When Si2C3 (I-4m2, no. 119) (ε_[001] = +1.2%, uniaxial) is calculated with r2SCAN, the orientationally averaged effective hole mass (harmonic average) is 0.536 m₀, the E(ε) − E(0) is 1.875 meV/atom and the uniaxial stress (tension positive) is 5.442 GPa.
When Y3ScCu4 (Im-3m) (+3% biaxial strain in the (001) plane, other dimensions held) is calculated with PBEsol, the density of states N(E) averaged over approximately E_F ± 0.2 eV is 0.690 states/eV per atom.
When CdSnPbSe3 (I4mm, no. 107) (using the PbSnCdS3 cell parameters) is calculated with RPBE, the theoretical band gap is 0.00 eV.
We ran PBEsol on WHfC (P3m1, no. 156) and found that its lowest optical-branch frequency at the BZ center (negative for an imaginary mode) is 119.0 1/cm.
We ran PBE on V2BiYO8 (I-4, no. 82) and found that its lowest optical-branch frequency at the BZ center (negative for an imaginary mode) is 79.96 1/cm.
When LiNaSiH6 (F-43m, no. 216) (ε_[111] = +1%, uniaxial) is calculated with HSE06@PBE, the theoretical minimum direct band gap is 2.892 eV.
We ran PBEsol on an ultrathin sheet of ZrSnSe2Te2 (+1.2% in-plane biaxial strain) and found that its vacuum work function is 5.72 eV.
When Al3Ga2YN6 (Cm, no. 8) is calculated with PBE (remark: doubtful), the orientationally averaged effective hole mass (harmonic average) is 2.277 m₀.
We ran LAK on Cu3NiPt2 (Cm, no. 8) ((001) in-plane biaxial strain of -3%) (remark: doubtful: the average over energy may be far from the value at the Fermi level itself, and can even change the other way) and found that its density of states N(E) averaged over approximately E_F ± 0.2 eV is 0.622 states/eV per atom.
When Cu6PAs (P4/mmm) is calculated with PBE, the lowest optical-branch frequency at the BZ center (negative for an imaginary mode) is 89.69 1/cm.
We ran AM05 on SnSi3O8 (P3m1, no. 156) and found that its volume is 20.0 Å^3/atom.
We ran PBE on PtTi3Si4 (Pm, no. 6) ((010) in-plane biaxial strain of -0.75%) and found that its volume is 14.8 Å^3/atom.